Computed values

Calculations on CTe2 (Pa-3) with HSE06+D3 yield a bulk modulus of 3 GPa.
With PET-OMat-S (machine-learned potential), we obtain for ZnNi5 (P6/mmm) an elastic Debye temperature of 415.8 K.
Calculations on BaAlGe (P-6m2, No. 187) with DFT-PBEsol (remark: without LO-TO splitting) yield a highest zone-center phonon frequency of 340 cm-1.
Calculations on V2Ni3Zn (P4/mmm) with DFT-r2SCAN yield a formation energy of -0.21 eV/atom.
Calculations on LaNi2In (P63/mmc) with DFT-r2SCAN yield a volume of 20.0 Å³/atom.
With MACE-MPA-0 (machine-learned potential), we obtain for ordered In0.25Al0.75As0.25Sb0.75 (Amm2, No. 38) (remark: without LO-TO splitting) a highest zone-center phonon frequency of 307 cm-1.
Calculations on C4H3BrN2 (P21/c, No. 14) (at 2 GPa) with DD-r²SCANH yield a calculated smallest direct gap of 5.621 eV.
With SevenNet-l3i5 (machine-learned potential), we obtain for Ru6CoAu (Pm-3, No. 200) a lowest optical phonon at the zone centre (negative if imaginary) of -68.44 cm⁻¹.
Calculations on SrAuAl2Ge (I4mm) (at 1 GPa) with mBEEF yield a volume of 20.5 Å³/atom.
Calculations on InSb (Cmcm) (+2% biaxial strain in the (100) plane) with WC yield a density of states within about 0.4 eV of the Fermi level of 0.429 states/eV per atom.
Calculations on VWO2 (R-3m, No. 166) with RPA@r²SCAN (remark: doubtful: it includes the strain energy of another functional's geometry) yield a formation energy of -1.54 eV/atom.
Calculations on NbSeSH (R3m) (-1.5% uniaxial strain along [11-20]) with HSE06+D3 yield a lattice constant a of 3.341 Å, a lattice constant c of 19.41 Å, a density of 5.497 g/cm³, a mean distance to the nearest neighbour of 2.217 Å, a shortest distance from S to its first shell of neighbours of 2.487 Å and a longest distance from S to its first shell of neighbours of 2.564 Å.
Calculations on BaLuCuS3 (Cmcm, No. 63) with DFT-PBEsol yield a formation energy of -1.76 eV/atom.
Calculations on TiMn2 (Fd-3m, No. 227) (spin-parallel state) with DFT-r2SCAN yield a density of states within about 0.2 eV of the Fermi level of 0.667 states/eV per atom, a spin polarisation near the Fermi level of 78.22 % and a largest spin moment on one atom of 1.854 μB.
Calculations on V5Te2 (I4/mmm) with optB88-vdW (remark: doubtful: it includes the strain energy of another functional's geometry) yield a formation energy of -0.08 eV/atom.
With DFT-r2SCAN, we obtain for BeCd3S4 (I-42m) a volume of 22.1 Å³/atom.